the product complex of the gas-phase reaction Hf(CH3O)3Cp + Si(OH)(NH2)3 → Hf(OSi(NH2)3)(CH3O)2Cp + CH3OH, singlet; second reactant: a molecular model of a silanol on nitride; surface modeled: silicon nitride by ωB97X-D3(BJ) => relative entropy at 298 K and 1 bar (vs. separated reactants) -224.3 J/(mol K), Hirshfeld partial charge summed over the first reactant's atoms 0.05 e
product complex of the gas-phase protolysis Mo(CH2CHCH2)Cp(CO)2 + HI → MoCpI(CO)2 + CH3CHCH2, multiplicity = 1 by ωB97X-D3(BJ) => relative entropy at 298 K and 1 bar (vs. separated reactants) -145.3 J/(mol K), Hirshfeld partial charge summed over the first reactant's atoms 0.23 e
product-side complex on the gas-phase ligand-exchange pathway from CoCl₂ + Al(CH₃)₃ to Co(CH₃)Cl + Al(CH₃)₂Cl, total spin 3/2 by ωB97X-D3(BJ) => relative entropy at 298 K and 1 bar (vs. separated reactants) -146.2 J/(mol K), d(Cl–Al) of the additional bond between the reactants 2.30 Å, Mayer bond order for the additional inter-reactant Cl-Al bond 0.60, Hirshfeld partial charge summed over the first reactant's atoms 0.13 e, spin density summed over the first reactant's atoms 2.84
product-side complex on the gas-phase ligand-exchange pathway from Ta(CH₃)₃Cl₂ + Al(CH₃)₃ to Ta(CH₃)₄Cl + Al(CH₃)₂Cl, multiplicity = 1 by ωB97X-D3(BJ) => relative entropy at 298 K and 1 bar (vs. separated reactants) -194.7 J/(mol K), d(Cl–Al) of the additional bond between the reactants 2.27 Å, Mayer bond order for the additional inter-reactant Cl-Al bond 0.66, Hirshfeld partial charge summed over the first reactant's atoms 0.11 e